Calculated properties

FeCo$_{2}$(11$\bar{2}$0) surface (P$\bar{6}$m2, no. 187), 4.9 Å thick film by r2SCAN => density of states within about 0.2 eV of the Fermi level 0.877 states/eV per atom, spin polarisation near the Fermi level -59.84 %, largest spin moment on one atom 3.088 μB
AlIn$_{3}$N$_{4}$ (P$\bar{4}$3m, no. 215) by PBE => shear modulus (Hill average) 64.59 GPa, Young's modulus (Hill average) 167.6 GPa, highest zone-centre vibration of the computed cell 614.7 cm⁻¹, energy of mixing from InN and AlN in the F-43m structure 39.23 meV/atom, Poisson's ratio (Hill average) 0.297, Vickers hardness (empirical estimate) 9.753 GPa
ZrTi$_{2}$N$_{3}$ (Immm, no. 71) by PET-OMAD-S (machine-learned potential) => bulk modulus 258 GPa
YRuBi(110) surface (F$\bar{4}$3m, no. 216), 4.7 Å thick film by PBE => work function 3.38 eV
HgIn(11$\bar{2}$0) surface (R$\bar{3}$m, no. 166), 11.1 Å thick film by PBE+D3 => work function 3.82 eV
Na2Li2TeSe (R3m), neutral Na vacancy (next to 6 Li, 3 Se and 1 Te), 24-atom cell, from the pure elements by PBE+D3(BJ) (remark: doubtful: it includes the strain energy of another functional's geometry) => formation energy 2.56 eV
Cd$_{3}$SeTe$_{2}$ (P6$_{3}$mc, no. 186) by PBE => calculated widest gap near the Fermi level 0.231 eV, calculated gap between filled and empty levels 0.231 eV
La$_{3}$Mg, thin film exposing the (111) face, ca. 9 Å thick by PBEsol => density of states within about 0.2 eV of the Fermi level 1.330 states/eV per atom
FeCoSi$_{4}$(11$\bar{2}$0) surface (R$\bar{3}$m, no. 166), 3.8 Å thick film by PBE (remark: doubtful) => mean distance to the nearest neighbour 2.289 Å, distance between the film's outermost nuclei 2.093 Å, shortest distance between two atoms 2.281 Å
Zn$_{3}$CdCl$_{8}$ (R$\bar{3}$m, no. 166) by r2SCAN => calculated widest gap near the Fermi level 4.690 eV, calculated gap between filled and empty levels 4.690 eV
ordered Mg₀.₅Cd₀.₅Cl₂ (No. 12) by PBE+D3(BJ) => lattice constant a 11.91 Å, lattice constant b 3.727 Å, lattice constant c 6.510 Å
Al(111) surface (Fm$\bar{3}$m, no. 225), 11.7 Å thick film by r2SCAN => work function 4.16 eV; vs expt.: work function = 4.25 eV (single crystal, (111) face, clean surface)
Na$_{3}$Ag$_{2}$F$_{5}$(010) surface (Immm, no. 71), 4.9 Å thick film by PBE => electron affinity 3.53 eV
auricupride (AuCu$_{3}$), (111) surface, 8.6 Å thick film by PBE => work function 4.89 eV
β-RuP$_{4}$ (P$\bar{1}$, no. 2), Tc-on-Ru substitution (site 1 of 2), 1-in-6 replacement by PBE => calculated widest gap near the Fermi level 1.104 eV, calculated gap between filled and empty levels 0.000 eV; vs expt.: undoped RuP4 (h, triclinic, P-1): band gap = 0.64 eV (powder, 400 to 550 K, thermal gap, twice the resistivity activation energy, resistivity vs temperature)
SnSSe, sheet by LDA => calculated band gap 0.91 eV